Computed values

Crystal & Case & Theory & Remark & Length of the C-H bond, charge 0 [Å] & Harmonic C-H stretching-mode wavenumber (q = 0) [1/cm] & Anharmonic C–H stretching frequency, charge state 0 [1/cm] & Harmonic ν(C-D) at q = 0 [1/cm] & C-D stretch frequency including anharmonicity, defect charge 0 [1/cm] \\
\hline
C on Si's site with added H near the interface of SiO2 on 4H-SiC(11-20) & 2.3 Å into the 4H-SiC from interface 1 & DFT-r2SCAN & one site in one model; this method missed its lab check & 1.095 & 2879 & 2634 & 2114 & 1985 \\